Calculated properties

Task: estimate the r2SCAN+rVV10 result for Sr2Bi2O7 (#74).
Answer: ρ 7.10 g cm⁻³ and cohesive energy per atom 4.57 eV atom⁻¹